Computed values

Within rev-vdW-DF2, an AbC–BccB-stacked parallel van der Waals heterobilayer of GaSe-type AlS on HfS2 (registry given bottom first, anions in caps, strained to a shared lattice constant a) (remark: not checked against measurements) is found to have an energy relative to AbC AbbA stacking of 14.51 meV per unit cell, a spacing of the atomic planes bounding the van der Waals gap of 3.136 Å, a change in electrostatic potential from the bottom vacuum to the top vacuum of 28.8 mV, an interlayer shear mode (SM) frequency for rigid layers of 14.5 cm-1 and a rigid-layer breathing mode frequency of 37.0 cm-1.
Within r2SCAN+rVV10, a bilayer of GaSe-type GaInS2 (S-In-Ga-S from the bottom) on PtSe2 with its upper layer shifted 5/6 of the cell's long diagonal from AbC CaaC stacking (bottom-up site labels, anion sites upper case, layers lattice-matched by strain, AbC AbbA located at 1/3) (remark: not checked against measurements) is found to have an energy relative to AbC AbbA stacking of 43.69 meV per unit cell, a spacing of the atomic planes bounding the van der Waals gap of 3.491 Å and a change in electrostatic potential from the bottom vacuum to the top vacuum of 428.0 mV.
a parallel bilayer of GaSe-type InS on SnSe2 with its upper layer shifted 5/12 of the cell's long diagonal from AbC CaaC stacking (sites lettered from the bottom, anions in capitals, strained to a common lattice, AbC AbbA is at 1/3) was studied in r2SCAN+rVV10 (remark: not checked against measurements), where its energy relative to AbC AbbA stacking equals 9.87 meV per unit cell, its spacing of the atomic planes bounding the van der Waals gap equals 3.153 Å and its change in electrostatic potential from the bottom vacuum to the top vacuum equals 7.5 mV.
Within rev-vdW-DF2, an AbC–BccB-stacked parallel van der Waals heterobilayer of GaSe-type AlSe on ZrS2 (registry given bottom first, anions in caps, strained to a shared lattice constant a) (remark: not checked against measurements; sensitive to the choice of valence shells) is found to have an energy relative to AbC AbbA stacking of 16.66 meV per unit cell and a spacing of the atomic planes bounding the van der Waals gap of 3.162 Å.